Calculated properties

Crystal & Functional & Remark & Result \\
\hline
1T-TaSe$_{2}$–ML GaSe interface & r2SCAN+rVV10 with HSE06 band edges & this method failed a lab check: a barrier's change between two contacts, against spectra & electron barrier 1.584 eV; hole barrier 1.404 eV \\
a-ZrO$_{2}$ with a CdCo metal gate & r2SCAN with HSE06 band edges & a learned potential made the glass; doubtful & hole barrier 4.032 eV \\
trigonal Ba$_{5}$Ta$_{4}$O$_{15}$(0001)/hexagonal MoS$_{2}$(0001) & r2SCAN+rVV10 & - & work of separation 0.38 J/m²; shortest distance across 3.47 Å; interface dipole -0.72 eV \\
Cu(110)–ML PtSe$_{2}$ interface & r2SCAN+rVV10 with HSE06 band edges & this method failed a lab check: a barrier's change between two contacts, against spectra & electron barrier 0.88 eV; hole barrier 0.861 eV \\
amorphous B2Hf2O7 on GaP & dielectric-dependent PBE0 & a learned potential made the glass; this method failed its lab check & computed insulator gap 7.322 eV \\
junction between Ge0.75Si0.25 and Sn0.03125Ge0.96875 (substrate: Ge0.75Si0.25(001)) & HSE06 with spin–orbit coupling & - & electron barrier from the first layer into the second -0.010 eV; hole barrier from the first layer into the second -0.323 eV; computed first layer's gap 0.925 eV; computed second layer's gap 0.591 eV \\
Im-3m Mo(111) on C2/c ZrMo2O8(20-1) & r2SCAN+rVV10 & - & shortest distance across 1.89 Å; interface dipole -1.67 eV \\
MoS$_{2}$/BiI$_{3}$ van der Waals heterostructure & HSE06 with r2SCAN's spin-orbit shift & - & computed lower sheet's gap 2.164 eV; computed upper sheet's gap 2.074 eV \\